* Ir3Ni (I4/mmm), (100) surface, 3.7 Å film: DFT (LDA) density of states within about 0.2 eV of the Fermi level 1.971 states/eV per atom